Simulation summary

| crystal | case | theory | bond length d(Pb–N) to the ligand's ring donor atom [Å] | Pb–O(hydroxo) bond length [Å] | length of the shortest Pb–OH₂ bond [Å] | longest Pb–O(H2O) bond [Å] |
|---|---|---|---|---|---|---|
| aqueous [Pb(CH2N5)(OH)(H2O)3] | roughly square pyramidal, singlet, ligand bound by 1 ring N; ligand, in any protonation state: 5-aminotetrazolate | B3LYP-D4/C-PCM with no outer waters | 2.541 | 2.236 | 2.648 | 2.835 |